First-principles data

When SnSiGe₂ (P3m1) (+3% uniaxial strain along [1-100]) is calculated with MACE-MPA-0 (machine-learned potential), the strain energy is 4.842 meV/atom and the applied uniaxial stress (σ > 0 for tension) is 2.010 GPa.
When HfCo2Si (P4/mmm) (+1% uniaxial strain along [110]) is calculated with CHGNet 0.3.0 (machine-learned potential) (remark: doubtful: it relaxed to a cell whose proportions differ from the given one's by over 8%), the strain energy is 0.449 meV/atom and the applied uniaxial stress (σ > 0 for tension) is 1.079 GPa.
When sodium lanthanum titanate (P4/mmm) (+2.4% uniaxial strain along [010]) is calculated with PBEsol, the strain energy is 4.931 meV/atom and the applied uniaxial stress (σ > 0 for tension) is 5.770 GPa.
We ran PET-MAD-S 1.6 (machine-learned potential) on 24R-carborundum (R3m) (-0.75% uniaxial strain along [0001]) and found that its strain energy is 0.987 meV/atom and its applied uniaxial stress (σ > 0 for tension) is -3.921 GPa.
We ran PET-OMAD-S (machine-learned potential) on TaNb₃C₂N₂ (Pmm2) (+0.5% biaxial strain in the (001) plane) and found that its strain energy is 1.060 meV/atom and its mean in-plane stress σ∥ (positive = tensile) is 3.085 GPa.
When osbornite (titanium mononitride) (+2% uniaxial strain along [001]) is calculated with SevenNet-l3i5 (machine-learned potential), the strain energy is 4.498 meV/atom and the applied uniaxial stress (σ > 0 for tension) is 7.351 GPa.
We ran PET-OMat-S (machine-learned potential) on cubic perovskite barium titanium oxide (+0.8% biaxial strain in the (001) plane) and found that its strain energy is 1.536 meV/atom and its mean in-plane stress σ∥ (positive = tensile) is 2.313 GPa.
We ran GFN1-xTB (tight binding) on spinel zinc gallium oxide (Fd3̄m) (+1% uniaxial strain along [111]) and found that its strain energy is 0.439 meV/atom and its applied uniaxial stress (σ > 0 for tension) is 1.259 GPa.
We ran PBE on BaPbZr2O6 (Pmm2) (+2.25% shear strain between [001] and [100]) and found that its strain energy is 1.208 meV/atom and its stress in shear is 1.153 GPa.
When wurtzite InN (P63mc) (+1% biaxial strain in the (0001) plane) is calculated with GFN1-xTB (tight binding), the strain energy is 1.441 meV/atom and the mean in-plane stress σ∥ (positive = tensile) is 1.299 GPa.
We ran PBE+D3(BJ) on Sn₂SSe₃ (P3m1) (+1% biaxial strain in the (0001) plane) and found that its strain energy is 1.795 meV/atom and its mean in-plane stress σ∥ (positive = tensile) is 1.139 GPa.
We ran Stillinger-Weber (force field) on CdZnS₂ (P3m1) (+1.5% biaxial strain in the (0001) plane) and found that its strain energy is 4.731 meV/atom and its mean in-plane stress σ∥ (positive = tensile) is 2.255 GPa.
We ran MACE-MPA-0 (machine-learned potential) on a sheet of MoTe2 (-0.8% biaxial strain in its plane) and found that its strain energy is 1.353 meV/atom and its avg. in-plane σ2D (tension > 0) is -0.754 N/m.
We ran PBEsol on SnSi₄ (R3m) (+2.4% biaxial strain in the (0001) plane, other dimensions held) and found that its strain energy is 14.10 meV/atom and its mean in-plane stress σ∥ (positive = tensile) is 4.033 GPa.
We ran PET-OMat-S (machine-learned potential) on In₃Ga₃NAs₅ (Pm) (-0.8% uniaxial strain along [001]) and found that its strain energy is 0.502 meV/atom and its applied uniaxial stress (σ > 0 for tension) is -0.851 GPa.
We ran PET-OMAD-S (machine-learned potential) on InGa₃P₄ (R3m) (+1.5% biaxial strain in the (0001) plane) and found that its strain energy is 4.557 meV/atom and its mean in-plane stress σ∥ (positive = tensile) is 2.237 GPa.